SrCd6Ag4 in P-6m2 / r²SCAN / volume 22.4 Å³/atom